Calculated properties

formula  symmetry  case  method  remark  result
Al₃Ga₂In₂As₇  R3m  -  PET-OMat-S (machine-learned potential)  -  elastic tensor component C44 29.47 GPa; Hill-averaged Poisson ratio 0.261; empirical Vickers hardness estimate 5.005 GPa; longitudinal wave velocity of the polycrystalline aggregate 4.735 km s⁻¹; shear sound speed (polycrystalline) 2.692 km s⁻¹; Debye characteristic temperature from elastic data 303.6 K
NiLaO₆Br  P312  -  CHGNet 0.3.0 (machine-learned potential)  not the ground state  elastic tensor component C44 32.64 GPa; Hill-averaged Poisson ratio 0.386; longitudinal wave velocity of the polycrystalline aggregate 5.674 km s⁻¹; shear sound speed (polycrystalline) 2.447 km s⁻¹; Debye characteristic temperature from elastic data 350.3 K
U2Ti  P6/mmm  -  r2SCAN  -  ΔHf -0.11 eV/atom
CoIrRe₆  P4/mmm  -  MACE-MPA-0 (machine-learned potential)  without LO-TO splitting  maximum zone-center phonon frequency (no LO-TO splitting) 176 cm-1
HfCs₂ClBr₅  I4mm  -  LAK  doubtful: it includes the strain energy of another functional's geometry  ΔHf -2.15 eV/atom
C2H6N10O2  P-1  +2% biaxial strain in the (001) plane  r²SCAN+D4  doubtful  CBM effective mass 4.12 m₀
SnPb₂Cd₂Se₅  I4/mmm  at 4 GPa  PBEsol  -  density of states N(E) averaged over approximately EF ± 0.2 eV 0.154 states/eV per atom
CdCsCO₃F  P6̄m2  -  BLYP  doubtful  hole effective mass mh* harmonically averaged over directions 5.381 m₀
Ge₂SSe  Pmn2₁  +1.6% biaxial strain in the (010) plane  r²SCAN+rVV10  -  hole effective mass mh* harmonically averaged over directions 2.420 m₀
CrPdAu6  C2/m  -  r2SCAN  doubtful  largest local spin magnetic moment μ_spin 3.915 Bohr magnetons
KMg4PAs2  P4/mmm  at 1 GPa  TASK  -  hole effective mass mh* harmonically averaged over directions 0.671 m₀
Hg₄BeSe₃S₂  Imm2  at 4 GPa  HSE06  -  theoretical band-gap energy 0.43 eV
CaAgAsS4  C2  -  SCAN  doubtful: it includes the strain energy of another functional's geometry  E − E(I4̄ order, 100% unlike pairs) -31.71 meV/atom
HfS5  Cmcm  -  rev-vdW-DF2  -  RI at 589 nm 3.278; RI at 193 nm 2.036; Im(ñ) at 193 nm 2.030
AlIn₅P₄Sb₂  Cm  +1% uniaxial strain along [010]  optPBE-vdW  -  theoretical band-gap energy 0.00 eV
SbInO3  Cm  -  MACE-MPA-0 (machine-learned potential)  -  cell volume per atom 16.6 Å³/atom